{"formula": "H3PO4-assisted hydrolysis of the Si–N bond in the silicon nitride cluster model Si(OH)2F-NHSiH3 in aqueous solution", "case": "associative attack at 1 molar etchant, with 3 more water molecules included explicitly", "xc": "ωB97M-V/C-PCM//B3LYP-D4", "remark": "this method missed its lab check; in ωB97M-V/SMD it lies below a neighboring minimum, so is no barrier from that side", "free energy of the H-transfer transition state TS3 relative to the isolated reactants at 25 °C [kJ mol⁻¹]": 33.5}
{"formula": "the aqueous cleavage of the Ge-O bond of GeH3-OH by HF", "case": "3 further explicit waters, etchant at 1 mol/L, associative path", "xc": "r2SCAN-D4/SMD//B3LYP-D4", "remark": "this method missed its lab check; no saddle was found, so a constrained structure stands in for it", "Gibbs free energy change from the isolated reactants to transition state 3 (germanium–oxygen bond scission) at 25 °C [kJ mol⁻¹]": 17.0}
{"formula": "the aqueous cleavage of the Si-N bond of Si(OSiH3)2(NH2)-NHSiH3 (a cluster model of silicon oxynitride) by water", "case": "3 further explicit waters, in pure water, associative path", "xc": "ωB97M-V/C-PCM//B3LYP-D4", "remark": "this method missed its lab check; in ωB97M-V/SMD it lies below a neighboring minimum, so is no barrier from that side", "Gibbs free energy change from the isolated reactants to transition state 3 (silicon–nitrogen bond scission) at 25 °C [kJ mol⁻¹]": 31.1}
{"formula": "aqueous cleavage of the Si-N bond of Si(NH2)2F-NHSiH3 (a cluster model of silicon nitride) by H2O2 (keeping its O-O bond)", "case": "associative attack at 1 molar etchant, with 3 more water molecules included explicitly", "xc": "r2SCAN-D4/SMD//B3LYP-D4", "remark": "this method missed its lab check; in ωB97M-V/SMD it lies below a neighboring minimum, so is no barrier from that side", "free energy at 25 °C of the third activated complex (2 hydrogen transfers) with the separated reactants taken as zero [kJ mol⁻¹]": 20.3, "Gibbs free energy of the fourth transition state (H transfer) relative to the separated reactants at 25 °C [kJ mol⁻¹]": -28.1, "Gibbs energy of the sixth transition state relative to the separated reactants (H transfer, 25 °C) [kJ/mol]": -33.6}
{"formula": "Ga–As bond cleavage in GaCl2(H2O)-AsH2 (a cluster model of GaAs) by HBr in aqueous solution", "case": "via initial addition of the incoming ligand to the metal, 1 M etchant as a preformed complex, 3 added explicit waters", "xc": "ωB97M-V/C-PCM//B3LYP-D4", "remark": "this method missed its lab check; in ωB97M-V/SMD it lies below a neighboring minimum, so is no barrier from that side; includes the metal's uptake of water; the metal may hold too few waters", "Gibbs free energy change from the isolated reactants to transition state 3 (gallium–arsenic bond scission) at 25 °C [kJ mol⁻¹]": -5.0}
{"formula": "the aqueous cleavage of the Si-O bond of SiF3-OSi(OH)3 (a cluster model of SiO2) by F⁻ with NH4⁺", "case": "3 further explicit waters, etchant at 1 mol/L, its parts already together, associative path", "xc": "ωB97M-V/SMD//B3LYP-D4", "remark": "this method missed its lab check; in ωB97M-V/SMD it lies below a neighboring minimum, so is no barrier from that side", "free energy at 25 °C of the third activated complex (2 hydrogen transfers) with the separated reactants taken as zero [kJ mol⁻¹]": -2.9, "Gibbs free energy of the fourth transition state (H transfer) relative to the separated reactants at 25 °C [kJ mol⁻¹]": -2.9}
{"formula": "aqueous cleavage of the Si-O bond of SiF2-O in the ring SiF2O(SiH2O)3 (a cluster model of SiO2) by HF2⁻", "case": "associative attack at 1 molar etchant, with 3 more water molecules included explicitly", "xc": "ωB97M-V/SMD//B3LYP-D4", "remark": "this method missed its lab check; in ωB97M-V/SMD it lies below a neighboring minimum, so is no barrier from that side", "free energy of the H-transfer transition state TS3 relative to the isolated reactants at 25 °C [kJ mol⁻¹]": -17.7}
{"formula": "aqueous-phase H3O⁺-promoted hydrolysis of the P–O linkage in PH(O)(OCH2CH3)-OCH2CH3", "case": "associative attack at 1 molar etchant, with 3 more water molecules included explicitly", "xc": "LC-ωPBE-D3(BJ)/SMD//B3LYP-D4", "remark": "this method missed its lab check; in ωB97M-V/SMD it lies below a neighboring minimum, so is no barrier from that side; probably too high, as the hydronium must stay beside the bond", "ΔG(TS3, P–O cleavage + H transfer) vs. separated reactants at 25 °C [kJ mol⁻¹]": 93.4}
{"formula": "the aqueous cleavage of the Nb-N bond of NbO(OH)2-NHNbO(OH)2 (a cluster model of the oxidised surface of a nitride of Nb) by HF2⁻", "case": "3 further explicit waters, etchant at 1 mol/L, a path on which the metal first binds the new group", "xc": "ωB97M-V/SMD//B3LYP-D4", "remark": "this method missed its lab check; no saddle was found, so a constrained structure stands in for it; includes the metal's uptake of water; the metal may hold too few waters; forms with a further bridge, which can be much lower, were left out", "Gibbs free energy change from the isolated reactants to transition state 3 (niobium–nitrogen bond scission) at 25 °C [kJ mol⁻¹]": -77.1}
{"formula": "the aqueous cleavage of the Si-N bond of Si(NH2)2(OH)-NHSiH3 (a cluster model of silicon nitride) by HF with H3PO4", "case": "3 further explicit waters, etchant at 1 mol/L, its parts already together, associative path", "xc": "PBE0-D3(BJ)/SMD//B3LYP-D4", "remark": "this method missed its lab check; in ωB97M-V/SMD it lies below a neighboring minimum, so is no barrier from that side", "free energy at 25 °C of the third activated complex (2 hydrogen transfers) with the separated reactants taken as zero [kJ mol⁻¹]": -73.7}
{"formula": "H3PO4-assisted hydrolysis of the Si–N bond in the silicon nitride cluster model Si(NH2)2F-NH2 in aqueous solution", "case": "associative attack at 1 molar etchant, with 3 more water molecules included explicitly", "xc": "ωB97M-V/C-PCM//B3LYP-D4", "remark": "this method missed its lab check", "free energy at 25 °C of the third activated complex (2 hydrogen transfers) with the separated reactants taken as zero [kJ mol⁻¹]": -13.0, "free energy of the adduct INT4 relative to the isolated reactants at 25 °C [kJ mol⁻¹]": -21.8, "Gibbs energy of the fourth transition state relative to the separated reactants (Si-O forms and H transfer, 25 °C) [kJ/mol]": -3.7, "free energy of intermediate 5 (adduct) at 25 °C with respect to the separated reactants [kJ mol⁻¹]": -89.5, "free energy of TS5 (Si-N bond breaking) at 25 °C with respect to the separated reactants [kJ mol⁻¹]": -51.3, "relative Gibbs energy of the post-reaction complex (25 °C, separated reactants as zero) [kJ mol⁻¹]": -87.0}
{"formula": "the aqueous cleavage of the Si-O bond of Si(OSiH3)(OH)2-OSiH3 (a cluster model of SiO2) by HF", "case": "6 further explicit waters, etchant at 1 mol/L, associative path", "xc": "LC-ωPBE-D3(BJ)/SMD//B3LYP-D4", "remark": "this method missed its lab check; in ωB97M-V/SMD it lies below a neighboring minimum, so is no barrier from that side", "Gibbs free energy change from the isolated reactants to transition state 3 (silicon–oxygen bond scission) at 25 °C [kJ mol⁻¹]": 48.3}
{"formula": "the aqueous cleavage of the Si-H bond of SiH2(GeH3)-H (a cluster model of SiGe) by OH⁻", "case": "3 further explicit waters, etchant at 1 mol/L, associative path", "xc": "PBE0-D3(BJ)/SMD//B3LYP-D4", "remark": "this method missed its lab check; in ωB97M-V/SMD it lies below a neighboring minimum, so is no barrier from that side", "free energy of the H-transfer transition state TS3 relative to the isolated reactants at 25 °C [kJ mol⁻¹]": 48.2}
{"formula": "aqueous reaction of H3PO4 with the Ga-silicate model cluster [Ga(OH)3-OSi(OH)3]⁻ to break the Ga-O bond", "case": "plus 3 explicit H2O, etchant conc. 1 M, route beginning with attachment of the incoming group to the metal", "xc": "ωB97M-V/SMD//B3LYP-D4", "remark": "this method missed its lab check; no saddle was found, so a constrained structure stands in for it; includes the metal's uptake of water; the metal may hold too few waters; forms with a further bridge, which can be much lower, were left out", "Gibbs free energy change from the isolated reactants to transition state 3 (gallium–oxygen bond scission) at 25 °C [kJ mol⁻¹]": -8.3}
{"formula": "cleavage of the Ge–O bond by aqueous H2PO4⁻ in the Ge(OH)3-OGe(OH)3 cluster model of GeO2", "case": "associative attack at 1 molar etchant, with 3 more water molecules included explicitly", "xc": "r2SCAN-D4/SMD//B3LYP-D4", "remark": "this method missed its lab check; in ωB97M-V/SMD it lies below a neighboring minimum, so is no barrier from that side", "Gibbs free energy change from the isolated reactants to transition state 3 (germanium–oxygen bond scission) at 25 °C [kJ mol⁻¹]": 7.8}
{"formula": "HF2⁻-mediated Si–Si scission of SiH3-SiH3 (a cluster representing silicon) in aqueous medium", "case": "associative attack at 1 molar etchant, with 3 more water molecules included explicitly", "xc": "ωB97M-V/SMD//B3LYP-D4", "remark": "this method missed its lab check; in ωB97M-V/SMD it lies below a neighboring minimum, so is no barrier from that side", "G_rel of TS3 (Si–F formation + H transfer, 25 °C, zero at isolated reactants) [kJ mol⁻¹]": 88.1, "free energy of TS4 (2 hydrogen transfers) relative to the isolated reactants at 25 °C [kJ mol⁻¹]": 81.2}
{"formula": "Si–Ge bond cleavage in Si(GeH3)(OH)2-GeH3 (a cluster model of SiGe) by H3PO4 in aqueous solution", "case": "associative attack at 1 molar etchant, with 3 more water molecules included explicitly", "xc": "LC-ωPBE-D3(BJ)/SMD//B3LYP-D4", "remark": "this method missed its lab check; in ωB97M-V/SMD it lies below a neighboring minimum, so is no barrier from that side", "free energy of the H-transfer transition state TS3 relative to the isolated reactants at 25 °C [kJ mol⁻¹]": 64.6}
{"formula": "aqueous-phase Si–O bond scission by HF + H3O⁺ in the SiO2 model cluster SiF3-OSi(OH)F2", "case": "microsolvated by 3 additional H2O, c(preassociated etchant) = 1 mol/L, associative path", "xc": "ωB97M-V/SMD//B3LYP-D4", "remark": "this method missed its lab check; in ωB97M-V/SMD it lies below a neighboring minimum, so is no barrier from that side", "free energy of the H-transfer transition state TS3 relative to the isolated reactants at 25 °C [kJ mol⁻¹]": 19.7, "TS4 Gibbs energy ΔG referenced to the separate reactants at 25 °C (Si–O bond rupture) [kJ mol⁻¹]": 29.8}
{"formula": "aqueous cleavage of the Si-N bond of Si(NH2)2(OH)-NHSiH3 (a cluster model of silicon nitride) by acetic acid", "case": "associative attack at 1 molar etchant, with 3 more water molecules included explicitly", "xc": "LC-ωPBE-D3(BJ)/SMD//B3LYP-D4", "remark": "this method missed its lab check; in ωB97M-V/SMD it lies below a neighboring minimum, so is no barrier from that side", "free energy of the H-transfer transition state TS3 relative to the isolated reactants at 25 °C [kJ mol⁻¹]": -15.5}
{"formula": "aqueous-phase Si–N bond scission by HF + H3O⁺ in the SiBN model cluster Si(OH)3-NHBH2", "case": "microsolvated by 3 additional H2O, c(preassociated etchant) = 1 mol/L, associative path", "xc": "ωB97M-V/C-PCM//B3LYP-D4", "remark": "this method missed its lab check; in ωB97M-V/SMD it lies below a neighboring minimum, so is no barrier from that side", "free energy of the H-transfer transition state TS3 relative to the isolated reactants at 25 °C [kJ mol⁻¹]": 50.4, "TS4 Gibbs energy ΔG referenced to the separate reactants at 25 °C (Si–N bond rupture) [kJ mol⁻¹]": 16.0}
{"formula": "aqueous cleavage of the Si-O bond of SiF3-OSO2OH (a cluster model of SiO2 in sulfuric acid) by F⁻", "case": "associative attack at 1 molar etchant, with 3 more water molecules included explicitly", "xc": "ωB97M-V/C-PCM//B3LYP-D4", "remark": "this method missed its lab check; in ωB97M-V/SMD it lies below a neighboring minimum, so is no barrier from that side", "free energy at 25 °C of the third activated complex (2 hydrogen transfers) with the separated reactants taken as zero [kJ mol⁻¹]": -100.5}
{"formula": "Si–O bond cleavage in SiF3-OSiH3 (SiO2 cluster model) by HF with H3PO4 in aqueous solution", "case": "microsolvated by 3 additional H2O, c(preassociated etchant) = 1 mol/L, associative path", "xc": "ωB97M-V/C-PCM//B3LYP-D4", "remark": "this method missed its lab check; in ωB97M-V/SMD it lies below a neighboring minimum, so is no barrier from that side", "free energy at 25 °C of the third activated complex (2 hydrogen transfers) with the separated reactants taken as zero [kJ mol⁻¹]": 24.1}
{"formula": "attack of H3PO4(aq) that breaks the Si–N bond of Si(NH2)3-NHSi(OH)3 (a cluster representing silicon nitride)", "case": "associative attack at 1 molar etchant, with 3 more water molecules included explicitly", "xc": "r2SCAN-D4/SMD//B3LYP-D4", "remark": "this method missed its lab check; in ωB97M-V/SMD it lies below a neighboring minimum, so is no barrier from that side", "free energy of the H-transfer transition state TS3 relative to the isolated reactants at 25 °C [kJ mol⁻¹]": -66.1}
{"formula": "Si–O bond scission in aqueous Si(OH)2F-OSiH3, a molecular model of SiO2, by H2O with the aid of H2SO4", "case": "microsolvated by 3 additional H2O, c(preassociated etchant) = 1 mol/L, associative path", "xc": "r2SCAN-D4/SMD//B3LYP-D4", "remark": "this method missed its lab check; in ωB97M-V/SMD it lies below a neighboring minimum, so is no barrier from that side", "free energy of the H-transfer transition state TS3 relative to the isolated reactants at 25 °C [kJ mol⁻¹]": 46.8}
{"formula": "aqueous reaction in which water splits the Si-N bond of SiH(NH2)2-NHSiH3 (a molecular model of polysilazane or H-rich nitride)", "case": "neat H₂O, associative path, 3 added explicit H₂O", "xc": "LC-ωPBE-D3(BJ)/SMD//B3LYP-D4", "remark": "this method missed its lab check; in ωB97M-V/SMD it lies below a neighboring minimum, so is no barrier from that side", "free energy of the H-transfer transition state TS3 relative to the isolated reactants at 25 °C [kJ mol⁻¹]": 14.8}
{"formula": "breaking of the Si-O bond of SiH3-OH with HF as the aqueous etchant", "case": "associative attack at 1 molar etchant, with 3 more water molecules included explicitly", "xc": "PBE0-D3(BJ)/SMD//B3LYP-D4", "remark": "this method missed its lab check; no saddle was found, so a constrained structure stands in for it", "Gibbs free energy change from the isolated reactants to transition state 3 (silicon–oxygen bond scission) at 25 °C [kJ mol⁻¹]": 14.5}
{"formula": "aqueous-phase peracetic acid oxidation of the Ge-Si bond in a Ge(OH)3-SiH3 cluster representing SiGe", "case": "microsolvated by 3 additional H2O, c(etchant) = 1 mol/L, oxidation in multiple steps", "xc": "r2SCAN-D4/SMD//B3LYP-D4", "remark": "this method missed its lab check; in ωB97M-V/SMD it lies below a neighboring minimum, so is no barrier from that side", "Gibbs free energy change from the isolated reactants to transition state 3 (germanium–silicon bond scission) at 25 °C [kJ mol⁻¹]": 59.6}
{"formula": "aqueous reaction Si(OH)2NH(SiH2NH)3 (ring cluster model of silicon nitride) + HF2⁻ with Si–N cleavage at Si(OH)2-NH", "case": "associative attack at 1 molar etchant, with 3 more water molecules included explicitly", "xc": "ωB97M-V/C-PCM//B3LYP-D4", "remark": "this method missed its lab check; in ωB97M-V/SMD it lies below a neighboring minimum, so is no barrier from that side", "Gibbs free energy change from the isolated reactants to transition state 3 (silicon–nitrogen bond scission) at 25 °C [kJ mol⁻¹]": 22.3}
{"formula": "aqueous cleavage of the Si-Si bond of SiH3-SiH3 (a cluster model of silicon) by water (helped by ethylenediamine)", "case": "associative attack at 1 molar etchant, with 3 more water molecules included explicitly", "xc": "ωB97M-V/SMD//B3LYP-D4", "remark": "this method missed its lab check; in ωB97M-V/SMD it lies below a neighboring minimum, so is no barrier from that side", "free energy of the H-transfer transition state TS3 relative to the isolated reactants at 25 °C [kJ mol⁻¹]": 49.6}
{"formula": "HF attack in water that cleaves the Si–O bond of SiF3-OAs(OH)2 (a molecular model of arsenic-doped oxide)", "case": "associative attack at 1 molar etchant, with 3 more water molecules included explicitly", "xc": "r2SCAN-D4/SMD//B3LYP-D4", "remark": "this method missed its lab check; in ωB97M-V/SMD it lies below a neighboring minimum, so is no barrier from that side", "free energy of the H-transfer transition state TS3 relative to the isolated reactants at 25 °C [kJ mol⁻¹]": -6.8, "Gibbs free energy of the fourth transition state (H transfer) relative to the separated reactants at 25 °C [kJ mol⁻¹]": -3.5}
{"formula": "the aqueous cleavage of the Si-N bond of Si(NHSiH3)(OH)2-NHSiH3 (a cluster model of silicon nitride) by water", "case": "3 further explicit waters, in pure water, associative path", "xc": "ωB97M-V/SMD//B3LYP-D4", "remark": "this method missed its lab check; in ωB97M-V/SMD it lies below a neighboring minimum, so is no barrier from that side", "Gibbs free energy change from the isolated reactants to transition state 3 (silicon–nitrogen bond scission) at 25 °C [kJ mol⁻¹]": 23.9}
{"formula": "aqueous cleavage of the Ge-H bond of GeH(GeH3)2-H (a cluster model of germanium) by water (helped by ethylenediamine)", "case": "associative attack at 1 molar etchant, with 3 more water molecules included explicitly", "xc": "ωB97M-V/C-PCM//B3LYP-D4", "remark": "this method missed its lab check; in ωB97M-V/SMD it lies below a neighboring minimum, so is no barrier from that side", "free energy of the H-transfer transition state TS3 relative to the isolated reactants at 25 °C [kJ mol⁻¹]": 147.0}